DFT results

AlN, H<sub>i</sub>-B<sub>Al</sub> complex, charge 0, spin 1/2, about Cs symmetry, nucleus: Al with 4 N at 1.89 to 1.93 Å, 3.13 Å from the atom with the most spin, mean of 2 alike by HSE06 hybrid DFT (remark: this charge is never the stable one; the isotropic part lacks core polarization) => isotropic ²⁷Al hyperfine coupling a 19.9 MHz, axial ²⁷Al hyperfine coupling b (A∥ = a + 2b) 1.42 MHz
theta-Al<sub>2</sub>O<sub>3</sub>, Hf<sub>Al</sub>-F<sub>O</sub> complex, charge -1, spin 1/2, on the O site with 3 Al at a mean 1.83 Å and the Al site with 6 O at a mean 1.93 Å, about C1 symmetry, nucleus: Al with 6 O at 1.85 to 1.98 Å, 3.15 Å from the atom with the most spin by PBEsol on HSE06 geometries (remark: the isotropic part lacks core polarization) => isotropic ²⁷Al hyperfine coupling a 35.6 MHz, axial ²⁷Al hyperfine coupling b (A∥ = a + 2b) 1.15 MHz